DFT results

According to RPA@r2SCAN, CdGaAsSe (R3m) has a formation enthalpy of -0.55 eV per atom.